Calculated properties

Crystal & Symmetry & System & Method & Remark & Result & expt. \\
\hline
Al$_2$Se$_5$ & C2/m, No. 12 & at 1.5 GPa & rVV10 & - & reciprocal of the direction-averaged inverse hole effective mass 0.812 m_e & - \\
Rb$_2$SiAsP & Ima2, No. 46 & with the lattice vectors of K$_2$SiAsP & PBEsol+D3 & - & reciprocal of the direction-averaged inverse hole effective mass 0.674 m_e & - \\
TiRuNi3Co3 & Amm2 & - & DFT (PBEsol) & - & net spin moment 0.71 Bohr magnetons per atom & - \\
In$_2$SbAs & P$\bar{4}$m2, No. 115 & uniaxial strain ε = -1% along [110] & DFT-LDA & - & volume per atom 30.6 Å^3/atom & - \\
Fe3Si & Fm-3m & -1.5% uniaxial strain along [111] & DFT (PBEsol) & - & a 5.513 Å; density 7.758 g/cm3; mean nearest-neighbor separation 2.357 Å; shortest Si–neighbor distance in the first coordination shell 2.355 Å; d$_{max}$ from Si to its first coordination shell 2.398 Å; average transverse strain 0.314 % & unstrained Fe3Si (D0_3, Fm-3m): a = 5.644 Å, density = 7.25 g/cm³ (from lattice parameters) \\
Hg2GeTe4 & I-4 & -3% biaxial strain in the (100) plane & DFT (PBEsol) & - & volume per atom 31.0 Å^3/atom & - \\
BaOsF6 & R-3m & - & B3LYP & - & net spin moment 0.25 Bohr magnetons per atom & - \\
ZrPb & I4$_1$/amd, No. 141 & - & hybrid DFT (HSE06) & - & density of states within about 0.2 eV of the Fermi energy 0.523 states/eV per atom; mean magnitude of the group velocity on the Fermi surface 4.582 10⁵ m/s & - \\
TiPdS2 & P-6m2 & - & MACE-MPA-0 (machine-learned potential) & - & ΔE$_f$ -0.89 eV atom⁻¹ & - \\
CdNbO$_3$ & R$\bar{3}$, No. 148 & - & DFT (PBEsol) & - & reflectance R at λ = 589 nm 19.88 %; RI at 589 nm 2.027; extinction coefficient κ (λ = 589 nm) 0.978; RI at 193 nm 1.723; extinction coefficient κ (λ = 193 nm) 1.179 & - \\
Y$_2$Pd$_6$Al & C2/m, No. 12 & - & MACE-MPA-0 (machine-learned potential) & without LO-TO splitting & maximum zone-center phonon frequency (no LO-TO splitting) 367 1/cm & - \\
AgCrTe$_2$ & R$\bar{3}$m, No. 166 & - & DFT (r2SCAN) & - & elastic stiffness coefficient c$_{13}$ 30.65 GPa; elastic stiffness coefficient c$_{33}$ 168.3 GPa; elastic stiffness coefficient c$_{44}$ 1.87 GPa; largest local magnetic moment (spin contribution) 3.259 Bohr magnetons; Hill-averaged Poisson ratio 0.386 & - \\